1. diamond-cubic Ge [Fd-3m], Co on Ge's site, in its lowest form at each charge: hybrid DFT (HSE06) (remark: it may have changed its form) formation enthalpy change of the defect in charge state -1 with uniaxial loading along [110] to -1% strain, preferred orientation, Fermi energy at the valence-band edge -136 meV
2. Si-I, Ag(Si) defect, ground-state configuration in each charge state: hybrid DFT (HSE06) (remark: it may have changed its form; a charge isn't stable at this strain) formation enthalpy change of the defect in charge state -2 with uniaxial loading along [110] to -1% strain, preferred orientation, Fermi energy at the valence-band edge -199 meV
3. zincblende Si0.5Ge0.5 [F-43m, cubic], V(Si) defect, ordered alloy, ground-state structure in each charge state: hybrid DFT (HSE06) (remark: a charge isn't stable at this strain; not checked against measurements) formation enthalpy change of the defect in charge state +1 with uniaxial loading along [110] to -1% strain, preferred orientation, Fermi energy at the valence-band edge 20 meV